DFT results

* amorphous In-Ga-O with In:Ga = 2:1, O atom (bonded to 3 In and 1 Ga; 2.59 Å from the defect) (the higher in coupling of 2 such) at an O vacancy holding two H (charge 0; as two H on metals; the missing O was bonded to 1 In and 2 Ga; nearest metals Ga at 1.9 Å, Ga at 2.0 Å, In at 2.5 Å, In at 3.1 Å and In at 3.3 Å): HSE06 on r²SCAN geometries (remark: such values missed their lab check; a learned potential made the glass) quadrupole coupling C_Q of ¹⁷O 1.51 MHz
* a-InGaZnO (In:Ga:Zn = 5:1:3), O atom (bonded to 4 In; 3.47 Å from the defect) at an O vacancy with one H 2.5 Å away (charge -1; as H on metal; the missing O was bonded to 3 In and 1 Zn; the metals nearest to the vacant site are In at 1.6 Å, In at 1.8 Å, Zn at 2.7 Å, In at 2.7 Å and In at 3.3 Å): r²SCAN (remark: such values missed their lab check; a learned potential made the glass; metals trap two of the electrons, and in HSE06 such forms are almost never as stable as charge +1) quadrupole coupling C_Q of ¹⁷O 3.78 MHz, field-gradient asymmetry η 0.32
* a-InGaZnO (In:Ga:Zn = 1:1:4), O atom (bonded to 4 Zn; 3.29 Å from the defect) at interstitial H (charge -1; as a hydroxyl; nearest metals Zn at 2.5 Å, Zn at 2.5 Å, Zn at 2.5 Å, Zn at 2.8 Å and Ga at 3.2 Å): LAK on r²SCAN geometries (remark: such values missed their lab check; a learned potential made the glass; it may ionize in a larger cell; metals trap two of the electrons, and in HSE06 such forms are almost never as stable as charge +1) quadrupole coupling C_Q of ¹⁷O -1.39 MHz
* a-InGaZnO (In:Ga:Zn = 2:1:2), O atom (bonded to 3 In and 1 Ga; 3.96 Å from the defect) at interstitial H (charge -1; as a hydroxyl; nearest metals In at 2.7 Å, Zn at 2.7 Å, Zn at 2.7 Å, Ga at 2.9 Å and Zn at 3.0 Å): r²SCAN (remark: such values missed their lab check; a learned potential made the glass; metals trap two of the electrons, and in HSE06 such forms are almost never as stable as charge +1; includes a lasting rearrangement of the glass) quadrupole coupling C_Q of ¹⁷O 3.15 MHz, field-gradient asymmetry η 0.62
* a-InGaZnO (In:Ga:Zn = 1:2:1), O atom (bonded to 2 Ga and 1 Zn at 1.87 to 1.96 Å), defect-free, quenched sample 7: LAK on r²SCAN geometries (remark: such values missed their lab check; a learned potential made the glass; the sign means little, as η is near 1) quadrupole coupling C_Q of ¹⁷O 4.93 MHz
* amorphous In-Zn-O with In:Zn = 1:2, O atom (bonded to 2 In and 2 Zn; 3.94 Å from the defect) at interstitial H (charge -1; as H on metal; nearest metals Zn at 1.7 Å, In at 2.0 Å, Zn at 2.7 Å, In at 2.8 Å and Zn at 2.9 Å): r²SCAN (remark: such values missed their lab check; a learned potential made the glass; usually not the lowest form at this charge; includes a lasting rearrangement of the glass) quadrupole coupling C_Q of ¹⁷O -2.31 MHz, field-gradient asymmetry η 0.43
* amorphous Ga-Zn-O with Ga:Zn = 2:1, O atom (bonded to 2 Ga and 1 Zn; 3.13 Å from the defect) at an O vacancy holding one H (charge -1; as H on metal; the missing O was bonded to 2 Ga and 1 Zn; nearest metals Ga at 1.4 Å, Zn at 1.8 Å, Ga at 2.2 Å, Ga at 3.1 Å and Ga at 3.2 Å): LAK on r²SCAN geometries (remark: such values missed their lab check; a learned potential made the glass; metals trap two of the electrons) quadrupole coupling C_Q of ¹⁷O 3.93 MHz
* a-InGaZnO (In:Ga:Zn = 4:1:1), O atom (bonded to 3 In and 1 Ga at 1.94 to 2.30 Å), defect-free, quenched sample 6: r²SCAN with semicore states (remark: such values missed their lab check; a learned potential made the glass) quadrupole coupling C_Q of ¹⁷O -2.39 MHz
* amorphous Ga-Zn-O with Ga:Zn = 1:1, O atom (bonded to 2 Ga and 1 Zn; 2.04 Å from the defect) at an O vacancy (charge 0; the missing O was bonded to 2 Ga and 2 Zn; nearest metals Ga at 1.2 Å, Ga at 1.6 Å, Zn at 2.4 Å, Zn at 2.4 Å and Zn at 3.4 Å): r²SCAN (remark: such values missed their lab check; a learned potential made the glass) quadrupole coupling C_Q of ¹⁷O 5.50 MHz, field-gradient asymmetry η 0.55
* amorphous In-Zn-O with In:Zn = 5:1, O atom (bonded to 1 In and 2 Zn at 1.91 to 2.07 Å), defect-free, quenched sample 3: LAK on r²SCAN geometries (remark: such values missed their lab check; a learned potential made the glass) quadrupole coupling C_Q of ¹⁷O 4.13 MHz
* amorphous Ga-Zn-O with Ga:Zn = 1:5, O atom (bonded to 4 Zn; 2.90 Å from the defect) at an O vacancy holding two H (charge 0; as two H on metals; the missing O was bonded to 1 Ga and 3 Zn; nearest metals Ga at 1.8 Å, Zn at 2.0 Å, Zn at 2.7 Å, Zn at 2.8 Å and Zn at 3.1 Å): LAK on r²SCAN geometries (remark: such values missed their lab check; a learned potential made the glass) quadrupole coupling C_Q of ¹⁷O 2.74 MHz
* amorphous In-Ga-Zn oxide (In:Ga:Zn = 2:1:1), O atom (bonded to 1 In, 1 Ga and 2 Zn; 3.40 Å from the defect) at interstitial H (charge -1; as H on metal; nearest metals In at 1.8 Å, In at 1.9 Å, Zn at 2.7 Å, Zn at 3.0 Å and In at 3.2 Å): LAK on r²SCAN geometries (remark: such values missed their lab check; a learned potential made the glass; usually not the lowest form at this charge) quadrupole coupling C_Q of ¹⁷O 3.60 MHz
* a-InGaZnO (In:Ga:Zn = 10:1:1), O atom (bonded to 3 In and 1 Zn; 3.52 Å from the defect) at interstitial H (charge -1; as a hydroxyl; nearest metals In at 2.4 Å, In at 2.5 Å, In at 2.7 Å, In at 2.9 Å and Ga at 3.2 Å): LAK on r²SCAN geometries (remark: such values missed their lab check; a learned potential made the glass; it may ionize in a larger cell; metals trap two of the electrons, and in HSE06 such forms are almost never as stable as charge +1; includes a lasting rearrangement of the glass) quadrupole coupling C_Q of ¹⁷O -3.16 MHz
* amorphous InGaZnO₄ with a low mass density of 5.24 g cm⁻³, O atom (bonded to 2 In, 1 Ga and 1 Zn; 2.65 Å from the defect) at an O vacancy with one H 2.5 Å away (charge -1; as H on metal; the missing O was bonded to 2 In and 2 Zn; the metals nearest to the vacant site are In at 1.7 Å, Zn at 1.8 Å, In at 2.1 Å, Zn at 2.3 Å and Ga at 3.4 Å): LAK on r²SCAN geometries (remark: such values missed their lab check; a learned potential made the glass; it may ionize in a larger cell; metals trap two of the electrons, and in HSE06 such forms are almost never as stable as charge +1; the sign means little, as η is near 1) quadrupole coupling C_Q of ¹⁷O 1.88 MHz
* a-InGaZnO (In:Ga:Zn = 3:1:1), O atom (bonded to 2 In and 2 Ga; 2.50 Å from the defect) at an O vacancy with one H 2.1 Å away (charge -1; as H on metal; the missing O was bonded to 1 In and 3 Zn; the metals nearest to the vacant site are Zn at 1.6 Å, Zn at 1.9 Å, In at 2.0 Å, Zn at 2.7 Å and Zn at 3.3 Å): LAK on r²SCAN geometries (remark: such values missed their lab check; a learned potential made the glass; it may ionize in a larger cell; metals trap two of the electrons, and in HSE06 such forms are almost never as stable as charge +1) quadrupole coupling C_Q of ¹⁷O 2.11 MHz
* amorphous In-Zn-O with In:Zn = 1:5, O atom (bonded to 4 Zn; 3.41 Å from the defect) at an O vacancy holding one H (charge +1; as H on metal; the missing O was bonded to 2 In and 2 Zn; nearest metals Zn at 2.0 Å, Zn at 2.0 Å, In at 2.2 Å, In at 2.9 Å and Zn at 3.2 Å): HSE06 on r²SCAN geometries (remark: such values missed their lab check; a learned potential made the glass) quadrupole coupling C_Q of ¹⁷O -2.86 MHz
* a-InGaZnO (In:Ga:Zn = 3:2:1), O atom (bonded to 3 In; 2.95 Å from the defect) at an O vacancy holding one H (charge +1; as H on metal; the missing O was bonded to 1 In, 2 Ga and 1 Zn; nearest metals Ga at 1.9 Å, In at 2.4 Å, Zn at 2.5 Å, Ga at 2.6 Å and Ga at 3.5 Å): HSE06 on r²SCAN geometries (remark: such values missed their lab check; a learned potential made the glass) quadrupole coupling C_Q of ¹⁷O 5.41 MHz
* amorphous In-Zn oxide (In:Zn = 2:1), O atom (bonded to 4 Zn; 3.02 Å from the defect) at interstitial H (charge -1; as a hydroxyl; nearest metals Zn at 2.3 Å, Zn at 2.4 Å, Zn at 2.7 Å, In at 2.7 Å and In at 3.0 Å): HSE06 on r²SCAN geometries (remark: such values missed their lab check; a learned potential made the glass; it may ionize in a larger cell; metals trap two of the electrons, and in HSE06 such forms are almost never as stable as charge +1) quadrupole coupling C_Q of ¹⁷O 2.08 MHz
* amorphous Ga-Zn-O with Ga:Zn = 1:2, O atom (bonded to 1 Ga and 2 Zn; 2.83 Å from the defect) at interstitial H (charge -1; as H on metal; nearest metals Zn at 1.7 Å, Ga at 1.7 Å, Ga at 2.7 Å, Zn at 2.8 Å and Zn at 3.1 Å): HSE06 on r²SCAN geometries (remark: such values missed their lab check; a learned potential made the glass; usually not the lowest form at this charge) quadrupole coupling C_Q of ¹⁷O 4.19 MHz
* a-Ga₂O₃, O atom (bonded to 3 Ga; 3.39 Å from the defect) at an O vacancy (charge 0; the missing O was bonded to 4 Ga; nearest metals Ga at 2.0 Å, Ga at 2.1 Å, Ga at 2.3 Å, Ga at 2.3 Å and Ga at 3.1 Å): r²SCAN (remark: such values missed their lab check; a learned potential made the glass) quadrupole coupling C_Q of ¹⁷O 2.88 MHz, field-gradient asymmetry η 0.42
* amorphous Ga-Zn oxide (Ga:Zn = 5:1), O atom (bonded to 3 Ga and 1 Zn; 3.96 Å from the defect) at interstitial H (charge -1; as a hydroxyl; nearest metals Zn at 2.3 Å, Ga at 2.3 Å, Ga at 2.4 Å, Ga at 2.7 Å and Ga at 3.0 Å): LAK on r²SCAN geometries (remark: such values missed their lab check; a learned potential made the glass; metals trap two of the electrons; includes a lasting rearrangement of the glass) quadrupole coupling C_Q of ¹⁷O 2.75 MHz
* amorphous In-Ga oxide (In:Ga = 3:1), O atom (bonded to 4 In; 3.44 Å from the defect) at an O vacancy holding one H (charge +1; as H on metal; the missing O was bonded to 3 In; nearest metals In at 2.2 Å, In at 2.5 Å, In at 2.6 Å, In at 2.8 Å and Ga at 3.0 Å): LAK on r²SCAN geometries (remark: such values missed their lab check; a learned potential made the glass) quadrupole coupling C_Q of ¹⁷O -1.19 MHz
* amorphous In-Ga-O with In:Ga = 1:5, O atom (bonded to 1 In and 2 Ga at 1.86 to 2.07 Å), defect-free, quenched sample 8: r²SCAN with semicore states (remark: such values missed their lab check; a learned potential made the glass) quadrupole coupling C_Q of ¹⁷O 5.04 MHz
* a-InGaZnO (In:Ga:Zn = 1:4:1), O atom (bonded to 1 Ga and 2 Zn; 2.63 Å from the defect) at an O vacancy with one H 2.0 Å away (charge -1; as H on metal; the missing O was bonded to 1 In and 2 Ga; the metals nearest to the vacant site are Ga at 1.5 Å, In at 1.6 Å, Ga at 2.3 Å, Ga at 3.3 Å and Zn at 3.6 Å): LAK on r²SCAN geometries (remark: such values missed their lab check; a learned potential made the glass; metals trap two of the electrons, and in HSE06 such forms are almost never as stable as charge +1) quadrupole coupling C_Q of ¹⁷O 5.47 MHz
* amorphous In-Ga-O with In:Ga = 1:1, O atom (bonded to 2 In and 2 Ga; to 2 In and 1 Ga without the defect; 3.85 Å from the defect) at interstitial H (charge -1; as H on metal; nearest metals Ga at 1.8 Å, In at 1.9 Å, In at 3.0 Å, In at 3.6 Å and In at 3.7 Å): r²SCAN (remark: such values missed their lab check; a learned potential made the glass; usually not the lowest form at this charge; includes a lasting rearrangement of the glass) quadrupole coupling C_Q of ¹⁷O -1.23 MHz, field-gradient asymmetry η 0.26
* amorphous In-Ga-O with In:Ga = 1:2, O atom (bonded to 3 In and 1 Ga; to 2 In and 1 Ga without the defect; 2.49 Å from the defect) at interstitial H (charge -1; as H on metal; nearest metals Ga at 1.7 Å, In at 2.1 Å, Ga at 2.5 Å, Ga at 3.1 Å and Ga at 3.4 Å): LAK on r²SCAN geometries (remark: such values missed their lab check; a learned potential made the glass; usually not the lowest form at this charge) quadrupole coupling C_Q of ¹⁷O -0.72 MHz